First-principles data

melt-quenched amorphous InGaZnO4 (quench rate 3 K/ps), O atom (bonded to 1 Ga and 2 Zn; to 1 Ga and 3 Zn without the defect; 3.91 Å from the defect) at interstitial H (charge -1; as a hydroxyl; nearest metals Ga at 2.4 Å, Zn at 2.6 Å, Ga at 2.6 Å, In at 2.7 Å and In at 2.9 Å) / LAK on r2SCAN geometries (remark: such values missed their lab check; a learned potential made the glass; metals trap two of the electrons, and in HSE06 such forms are almost never as stable as charge +1; includes a lasting rearrangement of the glass) / ¹⁷O quadrupolar coupling constant C_Q 3.61 MHz